First-principles data

r2SCAN-D4/SMD//B3LYP-D4 gives NH2O⁻-mediated Si–N bond breaking in the SiF3-NHSiH3 cluster model of silicon nitride in water (associative attack at 1 molar etchant, with 3 more water molecules included explicitly) (remark: this method missed its lab check; ωB97M-V's Si-N barriers are far below those from measured etch rates) a free energy of activation ΔG_act (25 °C, max. rise from reactants or any prior minimum) of 41.4 kJ/mol and a log10 of the reaction rate per bond in 1/s from the Eyring equation at 25 °C with 1 M etchant of 5.5.
LC-ωPBE-D3(BJ)/SMD//B3LYP-D4 predicts that H2O2-induced Ge–Ge bond oxidation in a Ge(GeH3)2(OH)-GeH3 cluster modeling elemental Ge under aqueous conditions (3 additional explicit water molecules, 1 M etchant, single-step oxidation) (remark: this method missed its lab check; B3LYP-D4 and ωB97M-V disagree, so the saddle may be misplaced; ωB97M-V's barriers for Ge and SiGe are far above those from measured etch rates) has a free energy of activation ΔG_act (25 °C, max. rise from reactants or any prior minimum) of 189.4 kJ/mol and a log10 of the reaction rate per bond in 1/s from the Eyring equation at 25 °C with 1 M etchant of -20.4.
ωB97M-V/SMD//B3LYP-D4 predicts that the aqueous cleavage of the Si-N bond of SiF3-N(SiH3)2 (a cluster model of silicon nitride) by water (helped by F⁻) (3 further explicit waters, etchant at 1 mol/L, a second alternative to the lowest path found, associative path) (remark: this method missed its lab check; rough, as a constrained structure stands in for a saddle; ωB97M-V's Si-N barriers are far below those from measured etch rates) has a free energy of activation ΔG_act (25 °C, max. rise from reactants or any prior minimum) of 77.1 kJ/mol.
PBE0-D3(BJ)/SMD//B3LYP-D4 gives the breaking of the Y-O bond in a cluster model of Y2O3, Y(OH)2(H2O)-OY(OH)2(H2O), by HF with H3O⁺ participation in the aqueous phase (pathway via initial coordination of the entering group to the metal, an alternative to the lowest one located, 3 additional explicit waters, preassembled etchant at 1 mol/L) (remark: this method missed its lab check; the metal has fewer neighbors than in many solids, so may react far more easily than its film; the metal may hold too few waters; ωB97M-V's barriers on metals are below measured ones; forms with a further bridge, which can be much lower, were left out) a free energy of activation ΔG_act (25 °C, max. rise from reactants or any prior minimum) of 31.5 kJ/mol.
PBE0-D3(BJ)/SMD//B3LYP-D4 gives the aqueous cleavage of the Si-N bond of Si(OH)3-NHSiH3 (a cluster model of silicon nitride) by F⁻ (no further explicit waters, etchant at 1 mol/L, associative path) (remark: this method missed its lab check; with so few waters the separated reactants lie too high, so the etchant seems too reactive; ωB97M-V's Si-N barriers are far below those from measured etch rates) a free energy of activation ΔG_act (25 °C, max. rise from reactants or any prior minimum) of 70.7 kJ/mol and a log10 of the reaction rate per bond in 1/s from the Eyring equation at 25 °C with 1 M etchant of 0.4.
PBE0-D3(BJ)/SMD//B3LYP-D4 gives Si–O bond scission in aqueous Si(OH)3-OSiF3, a molecular model of SiO2, by H2O with the aid of H3PO4 (associative attack at 1 molar etchant, with 3 more water molecules included explicitly) (remark: this method missed its lab check) a free energy of activation ΔG_act (25 °C, max. rise from reactants or any prior minimum) of 76.4 kJ/mol and a log10 of the reaction rate per bond in 1/s from the Eyring equation at 25 °C with 1 M etchant of -0.6.
ωB97M-V/SMD//B3LYP-D4 predicts that the aqueous cleavage of the Si-O bond of Si(CH2NH2)(OH)2-OSiH3 (a cluster model of a low-k film or a silane's monolayer) by water (helped by H3PO4) (associative attack at 1 molar etchant, with 3 more water molecules included explicitly) (remark: this method missed its lab check) has a free energy of activation ΔG_act (25 °C, max. rise from reactants or any prior minimum) of 50.4 kJ/mol and a log10 of the reaction rate per bond in 1/s from the Eyring equation at 25 °C with 1 M etchant of 4.0.
r2SCAN-D4/SMD//B3LYP-D4 gives the Si-Si bond-breaking attack of OH⁻(aq) on the Si(SiH3)F2-SiH3 cluster model of silicon (3 additional explicit H₂O, etchant at 1 mol L⁻¹, alternative pathway (associative) rather than the lowest found) (remark: this method missed its lab check) a free energy of activation ΔG_act (25 °C, max. rise from reactants or any prior minimum) of 45.7 kJ/mol.
ωB97M-V/C-PCM//B3LYP-D4 predicts that the aqueous cleavage of the Si-Si bond of Si(OH)-Si at a corner of a ten-atom cage cut from silicon and capped with H, as on a (111) face (a cluster model of silicon) by F⁻ (3 further explicit waters, etchant at 1 mol/L, associative path) (remark: this method missed its lab check) has a free energy of activation ΔG_act (25 °C, max. rise from reactants or any prior minimum) of 57.5 kJ/mol and a log10 of the reaction rate per bond in 1/s from the Eyring equation at 25 °C with 1 M etchant of 2.7.
PBE0-D3(BJ)/SMD//B3LYP-D4 gives HF2⁻ attack on a Ge(SiH3)(OH)2-SiH3 cluster representing SiGe with Ge–Si bond rupture in aqueous medium (associative attack at 1 molar etchant, with 2 more water molecules included explicitly) (remark: this method missed its lab check; ωB97M-V's barriers for Ge and SiGe are far above those from measured etch rates) a free energy of activation ΔG_act (25 °C, max. rise from reactants or any prior minimum) of 134.5 kJ/mol and a log10 of the reaction rate per bond in 1/s from the Eyring equation at 25 °C with 1 M etchant of -10.8.
ωB97M-V/C-PCM//B3LYP-D4 predicts that the aqueous cleavage of the Si-O bond of Si(CH3)3-OSiH3 (a cluster model of a low-k organosilicate) by acetic acid (associative attack at 1 molar etchant, with 3 more water molecules included explicitly) (remark: this method missed its lab check) has a free energy of activation ΔG_act (25 °C, max. rise from reactants or any prior minimum) of 133.8 kJ/mol and a log10 of the reaction rate per bond in 1/s from the Eyring equation at 25 °C with 1 M etchant of -10.6.
ωB97M-V/C-PCM//B3LYP-D4 predicts that the aqueous cleavage of the Ga-N bond of Ga(OH)2(H2O)-NHGa(OH)2(H2O) (a cluster model of GaN) by water (3 further explicit waters, in pure water, hydrolysis) (remark: this method missed its lab check; the metal has fewer neighbors than in many solids, so may react far more easily than its film; the metal may hold too few waters; ωB97M-V's barriers on metals are below measured ones; forms with a further bridge, which can be much lower, were left out) has a free energy of activation ΔG_act (25 °C, max. rise from reactants or any prior minimum) of 45.4 kJ/mol and a log10(k_Eyring/s⁻¹) per bond at 25 °C in pure water of 4.8.
ωB97M-V/SMD//B3LYP-D4 predicts that aqueous Sn-O scission with HF as the etching species (Sn(OH)3-OSn(OH)3 cluster for SnO2) (plus 3 explicit H2O, etchant conc. 1 M, route beginning with attachment of the incoming group to the metal) (remark: this method missed its lab check; the metal has fewer neighbors than in many solids, so may react far more easily than its film; the metal may hold too few waters; ωB97M-V's barriers on metals are below measured ones; forms with a further bridge, which can be much lower, were left out) has a free energy of activation ΔG_act (25 °C, max. rise from reactants or any prior minimum) of 48.9 kJ/mol and a log10 of the reaction rate per bond in 1/s from the Eyring equation at 25 °C with 1 M etchant of 4.2.
ωB97M-V/C-PCM//B3LYP-D4 predicts that the aqueous cleavage of the In-O bond of In(OH)F(H2O)-OIn(OH)2(H2O) (a cluster model of In2O3) by HCl (3 further explicit waters, etchant at 1 mol/L, its parts already together, a path on which the metal first binds the new group) (remark: this method missed its lab check; the metal has fewer neighbors than in many solids, so may react far more easily than its film; the metal may hold too few waters; ωB97M-V's barriers on metals are below measured ones; forms with a further bridge, which can be much lower, were left out) has a free energy of activation ΔG_act (25 °C, max. rise from reactants or any prior minimum) of 60.5 kJ/mol and a per-bond log10 TST rate (rate in s⁻¹) for 1 M preassociated etchant at T = 25 °C of 2.2.
ωB97M-V/C-PCM//B3LYP-D4 predicts that the acidic hydrolysis of the Si-Si bond of Si(SiH3)F2-SiH3 (Si cluster model) by H3O⁺(aq) (1 M etchant, +3 explicit H2O, direct reaction, no adduct formed) (remark: this method missed its lab check; probably too high, as the hydronium must stay beside the bond) has a free energy of activation ΔG_act (25 °C, max. rise from reactants or any prior minimum) of 174.9 kJ/mol and a log10 of the reaction rate per bond in 1/s from the Eyring equation at 25 °C with 1 M etchant of -17.9.
LC-ωPBE-D3(BJ)/SMD//B3LYP-D4 gives the aqueous cleavage of the Si-N bond of Si(CH3)2(NH2)-NHSiH3 (a cluster model of SiCN) by water (helped by H3PO4) (3 further explicit waters, etchant at 1 mol/L, an alternative to the lowest path found, associative path) (remark: this method missed its lab check; ωB97M-V's Si-N barriers are far below those from measured etch rates) a free energy of activation ΔG_act (25 °C, max. rise from reactants or any prior minimum) of 43.7 kJ/mol.